Calculated properties

[one-shot HSE06 on r²SCAN+rVV10 orbitals and geometries] freestanding HfO2 membrane with (101) faces and 8 cation layers, derived from the polar oIII polymorph (Pca2_1), c-axis polarization, NH-for-O substitution on both sides of the slab (3 per side, cell area 36 Å²) (remark: not checked against measurements; it may have no barrier to the lower form; sensitive to the arrangement of H; only metastable; the k-mesh can miss a band edge): ionisation energy of the positively polarised face = 4.31 eV, ionisation energy I of the surface with negative bound charge = 6.16 eV, electron affinity (EA) on the face with positive polarisation charge = 0.86 eV, electron affinity of the negative polar surface = 2.71 eV, theoretical VBM–CBM gap (counting any surface states) = 3.45 eV
[r²SCAN+rVV10] a free-standing (111) film of 5 cation layers cut from cubic P-43m ZrO2, in-plane lattice relaxed, with areas as cut, bare, held to its symmetry (remark: not checked against measurements; keeps its phase only while its symmetry is held; the k-mesh can miss a band edge): IP (surface with the higher vacuum level) = 7.40 eV, ionization potential (IP) at the face with the lower vacuum level = 7.29 eV, χ (face with higher E_vac) = 3.12 eV, electron affinity of the surface with the lower vacuum level = 3.01 eV, theoretical VBM–CBM gap (counting any surface states) = 4.28 eV
[r²SCAN+rVV10] slab model of the monoclinic Hf0.5Zr0.5O2 (-101) surface (P21/c, free-standing, 8 cation layers), alternating Hf and Zr planes, 3 O replaced by NH per 35 Å² cell on each surface (remark: not checked against measurements; sensitive to the arrangement of H; the k-mesh can miss a band edge): ionisation energy (mean of both faces) = 4.79 eV, EA (average of both surfaces) = 0.99 eV, theoretical VBM–CBM gap (counting any surface states) = 3.80 eV